Computed values

Formula & Case & Method & Remark & Result \\
\hline
fcc Cu(111) / Ir2Si-terminated MnP-type IrSi(101) junction & stack order bottom → top, 10:2 coincidence-lattice match, strained by at most 2.2%, twist angle 7° between consecutive crystals' close-packed rows & PBEsol with spin–orbit coupling + Landauer transport & the same calculation in r2SCAN missed its lab check on sharp joins of pure metals; an idealized interface & Sharvin-corrected specific resistance 3.35 fΩ m²; average reflection probability R for electrons incident from the lower Cu side 83.7 %; average electron reflection probability on incidence from the upper IrSi 38.2 %; Landauer conductance per unit cross-sectional area 0.1818 ×10¹⁵ S/m² \\
bcc W(110)/H (7 atoms/nm²)/bcc W(110) interface & stacking from bottom to top, close-packed rows parallel & r²SCAN + Landauer transport & this method missed its lab check on sharp joins of pure metals; an idealized interface & Sharvin-corrected specific resistance 0.491 fΩ m²; electron reflection coefficient R (mean) 28.2 %; Landauer conductance per unit cross-sectional area 0.5746 ×10¹⁵ S/m² \\
the Σ59 (553)[1-10] symmetric tilt grain boundary in rock-salt HfN & - & PBEsol + Landauer transport & the same calculation in r2SCAN missed its lab check on pure metals' clean boundaries; a lower structure may exist; may depend on the cell's size & Sharvin-corrected specific resistance 3.12 fΩ m²; electron reflection coefficient R (mean) 78.7 %; Landauer conductance per unit cross-sectional area 0.2520 ×10¹⁵ S/m² \\
Σ59 (7-13)[11-2] symmetric tilt grain boundary in rock-salt TaC & - & LAK + Landauer transport & the same calculation in r2SCAN missed its lab check on pure metals' clean boundaries & Sharvin-corrected specific resistance 1.37 fΩ m²; electron reflection coefficient R (mean) 59.1 %; Landauer conductance per unit cross-sectional area 0.4309 ×10¹⁵ S/m² \\
junction of two Cu3Au-type Al3Sc(111) electrodes separated by a layer of B with an areal density of 8.1 atoms nm⁻² & from bottom to top, no twist between close-packed directions, aligned leads & LAK + Landauer transport & the same calculation in r2SCAN missed its lab check on sharp joins of pure metals; an idealized interface; a lower structure may exist & Sharvin-corrected specific resistance 1.74 fΩ m²; electron reflection coefficient R (mean) 48.4 %; Landauer conductance per unit cross-sectional area 0.2784 ×10¹⁵ S/m² \\
(50-52) twin boundary in WC-type WC & - & r²SCAN + Landauer transport & this method missed its lab check on pure metals' clean boundaries & Sharvin-corrected specific resistance 11.3 fΩ m²; electron reflection coefficient R (mean) 75.5 %; Landauer conductance per unit cross-sectional area 0.06685 ×10¹⁵ S/m² \\
Σ31 (7-32)[11-2] symmetric tilt grain boundary in CsCl-type NiAl & - & r²SCAN + Landauer transport & this method missed its lab check on pure metals' clean boundaries; a lower structure may exist & Sharvin-corrected specific resistance 0.534 fΩ m²; electron reflection coefficient R (mean) 35.3 %; Landauer conductance per unit cross-sectional area 0.6613 ×10¹⁵ S/m² \\
the fcc Cu(111) / CsCl-type IrAl(110) junction & listed from the bottom up, matched at 12:5 surface cells, strained by up to 1.7%, each crystal's close-packed rows turned from the last one's by 5° & PBEsol with spin–orbit coupling + Landauer transport & the same calculation in r2SCAN missed its lab check on sharp joins of pure metals; an idealized interface & Sharvin-corrected specific resistance 5.09 fΩ m²; average reflection probability R for electrons incident from the lower Cu side 87.6 %; average electron reflection probability on incidence from the upper IrAl 53.9 %; Landauer conductance per unit cross-sectional area 0.1391 ×10¹⁵ S/m² \\